{"formula": "PtInF6", "sg": "P-1, No. 2", "xc": "r2SCAN and HSE06", "high-frequency dielectric constant": 2.69, "ε_ion": 3.07, "real part of the refractive index": 1.64, "optical birefringence": 0.073, "normal-incidence reflectance below the band gap": 0.059, "optical polarizability [Å³ per formula unit]": 9.53}
{"formula": "K3La(AsO4)2", "sg": "P21", "xc": "r2SCAN meta-GGA", "high-frequency dielectric constant": 2.89, "ε_ion": 7.83, "real part of the refractive index": 1.70, "optical birefringence": 0.050, "normal-incidence reflectance below the band gap": 0.067, "optical polarizability [Å³ per formula unit]": 20.5}
{"formula": "Fe2Pd(P2O7)2", "sg": "P21/c, No. 14", "xc": "HSE06 hybrid DFT", "high-frequency dielectric constant": 3.07, "real part of the refractive index": 1.75, "optical birefringence": 0.035, "normal-incidence reflectance below the band gap": 0.075, "optical polarizability [Å³ per formula unit]": 26.9}
{"formula": "Ag3Co(CN)6", "sg": "P-31m, No. 162", "xc": "r2SCAN meta-GGA", "high-frequency dielectric constant": 3.25, "ε_ion": 0.92, "real part of the refractive index": 1.80, "optical birefringence": 0.138, "normal-incidence reflectance below the band gap": 0.082, "optical polarizability [Å³ per formula unit]": 29.1}